Simulation summary

Calculations on Sc2ZrZnC (P4/mmm) with r2SCAN yield an average interband ε₂ between 800 and 2500 nm of 18. Calculations on AlCo₃U₂ (P6₃/mmc, #194) with r2SCAN yield an absolute local spin moment on U including SOC of 1.03 μB and an absolute local spin moment on Co including SOC of 0.36 μB. With r²SCAN + spin-orbit coupling, we obtain for Ca₆N₃H₂I (P-3m1, #164) a hole-band spin splitting of 0.00 meV, a linear spin-splitting coefficient for holes of 0.00 eV Å, an energy separation of the spin-split conduction bands of 0.00 meV and a spin-splitting coefficient αCB of 0.00 eV Å. With r2SCAN, we obtain for Ni₂YAsN (Cmcm, #63) a reflectivity at 450 nm of 36 %, a reflectivity at 550 nm of 38 %, a reflectivity at 633 nm of 48 % and a reflectivity at 650 nm of 50 %. With r²SCAN+rVV10, we obtain for C₃₀H₂₈Cl₂N₄O₂Pt (P-1, #2) an energy above the ground-state hull of 260 meV atom⁻¹, an E_coh of 4.99 eV per atom, a volumetric mass density of 1.88 g/cm³ and a formation energy with SOC of -0.054 eV per atom. Calculations on Mg30AlTiO32 (P4/mmm) with r²SCAN+U yield a ΔE to next VB (same spin) of 0.19 eV. Calculations on Ga₄Rh₅La₂ (Fmmm, #69) with r2SCAN yield a real permittivity ε′ at 633 nm of -1.3 and a dielectric loss factor ε″ at 633 nm wavelength of 17. With r²SCAN shifted to the HSE06 gap, we obtain for Au₂P₇ (C2/m, #12) a refractive index extrapolated to infinite wavelength of 3.71, a high-frequency dielectric constant ε∞ of 13.8, a n(589 nm) of 4.48, a birefringence Δn at long wavelengths of 0.216, an optical anisotropy Δn (589 nm) of 0.352 and a direct optical absorption onset E_onset at 1 μm⁻¹ of 1.50 eV. With r2SCAN, we obtain for Al₂AuLa (Cmcm, #63) a stiffness matrix element C44 of 38.8 GPa, a stiffness matrix element C55 of 66.5 GPa and a stiffness matrix element C66 of 46.8 GPa. Calculations on Sr2YAu2 (P4/mbm) with r2SCAN yield a Drude plasma energy ħΩ_p of 2.60 eV, a root-mean-square Fermi velocity of 3.39 ×10⁵ m/s, a ρ·λ of 26.1 ×10⁻¹⁶ Ω m², a lowest plasma frequency ωp of 2.48 eV, a maximum plasma frequency of 2.66 eV and a ρ × λ (best axis) of 24.7 ×10⁻¹⁶ Ω m². Calculations on Mn4Pt15Sn (P4/mmm) with r2SCAN yield a zz component of the Sn electric-field-gradient tensor in its principal axis system of 2.36 ×10²¹ V/m² and a ηQ(Sn) of 0.00. Calculations on C₁₆H₁₆N₄O₃ (P-1, #2) with r²SCAN+rVV10 shifted to the HSE06 gap yield a refractive index n at 19° from [100] (λ = 589 nm) of 1.52, a n(589 nm) at 39° from the b axis of 1.95 and a refractive index n for 589 nm light polarised at 22° to the c axis of 2.89.